crystal & case & method & remark & energy of the final configuration relative to an isolated uncharged passivated centre and one H$_2$ molecule in vacuum [eV] \\
\hline
a Si dangling bond (backed by three N) near the interface of Si3N4 on the polar faces of Al0.25Ga0.75N & 5.1 Å into the amorphous Si3N4 from interface 2, the N face, (000-1), of Al0.25Ga0.75N against Si3N4, total charge 0, reaction: Si-H + H′2 → Si-H′ + HH′ & HISS & one path at one site in one model; the products have a lower arrangement; not checked against measurements & 2.20 \\